{"formula": "a Ga dangling bond (backed by three N) with added Cl near the interface of Al2SiO5 on GaN(0001)", "case": "0.8 Å into the GaN from interface 1, the Ga face, (0001), of GaN against Al2SiO5", "xc": "HSE06", "remark": "one site in one model; the passivant also bonds to other atoms", "net spin moment (charge state +2) [μB]": 0.00, "length of the Cl atom's shortest bond, to O (charge state +2) [Å]": 1.617, "intrinsic atomic orbital (IAO) charge of the Cl atom (charge state +2) [e]": 0.52}
{"formula": "H interstitial defect near the Al2O3–GaN(0001) interface", "case": "depth 2.0 Å in amorphous Al2O3 from interface 2 (N-polar (000-1) GaN/a-Al2O3), q = +1: bonded to 1 O, q = -1: bonded to 2 Al", "xc": "HSE06", "remark": "one site in one model", "net spin moment (charge state +1) [μB]": 0.00, "length of the H atom's shortest bond, to O (charge state +1) [Å]": 0.988, "intrinsic atomic orbital (IAO) charge of the H atom (charge state +1) [e]": 0.37}
{"formula": "N on O's site with added F near the interface of amorphous SiO2 on amorphous InGaZnO4 (model 2)", "case": "6.4 Å into the amorphous InGaZnO4 from interface 1", "xc": "HSE06", "remark": "one site in one model", "net spin moment (charge state +1) [μB]": 1, "largest Hirshfeld spin of one atom, on N (charge state +1) [μB]": 0.65}
{"formula": "O vacancy near the HfO2/SiO2/Si0.5Ge0.5(001) interface (Si0.5Ge0.5 strained to Si)", "case": "0.1 Å into the amorphous SiO2 from interface 1, the upper (001) face of Si0.5Ge0.5 against SiO2, at a site bonded to 2 Si", "xc": "HSE06", "remark": "one site in one model", "net spin moment (charge state -2) [μB]": 0.00, "shortest distance across the vacancy, Si-Si (charge state -2) [Å]": 5.69}
{"formula": "normal near-interface C-C bond in model 4 of the polar-face SiO2/4H-SiC stack", "case": "1.1 Å into the 4H-SiC from interface 1, the Si face, (0001), of 4H-SiC against SiO2, at a site bonded to 1 C + 3 Si", "xc": "HSE06", "remark": "one site in one model", "net spin moment (charge state 0) [μB]": 0.00, "shortest distance across the vacancy, C-C (charge state 0) [Å]": 1.64}
{"formula": "C_S point defect in unsupported puckered 2D GeS", "xc": "HSE06", "remark": "such sites, shapes and spins missed their lab check", "net spin moment (charge -2) [μB]": 0.0, "distance from the C atom to its nearest neighbour, Ge (charge -2) [Å]": 1.93, "Bader charge of the C atom (charge -2) [e]": -1.60}
{"formula": "Se-site Sn in free-standing 2H-MoSe2 single layer", "xc": "HSE06", "remark": "such sites, shapes and spins missed their lab check", "net spin moment (charge +1) [μB]": 1, "distance from the Sn atom to its nearest neighbour, Mo (charge +1) [Å]": 3.04, "Bader charge of the Sn atom (charge +1) [e]": 0.56, "net spin moment (charge 0) [μB]": 2, "distance from the Sn atom to its nearest neighbour, Mo (charge 0) [Å]": 2.97, "Bader charge of the Sn atom (charge 0) [e]": 0.45}
{"formula": "Zn on In's site with added H near the interface of amorphous Al2O3 on bixbyite In2O3(001)", "case": "3.9 Å into the bixbyite In2O3 from interface 1", "xc": "HSE06", "remark": "one site in one model", "net spin moment (charge state +2) [μB]": 0.00}